Simulation summary

With transition-state theory on optB88-vdW//r2SCAN+rVV10, we obtain for the reaction O-H* + Ru(EtCp)2 → O-Ru(EtCp)* + EtCpH (Ru(EtCp)2 = bis(ethylcyclopentadienyl)ruthenium) at a full inhibitor layer of benzotriazole (bound by benzotriazole + OH* → C6H4N3* + H2O; 2.1 per nm²) on amorphous SiO2 with 4.1 OH/nm² (1.45 nm² supercell, gas pressure 10 Pa) (remark: not checked against measurements; one patch of a glass that a learned potential made; the separated products may be too high; the slab has a lower form; with estimated vibrations) a log10(k_des/s⁻¹) of the gaseous product at 250 °C of 9.6.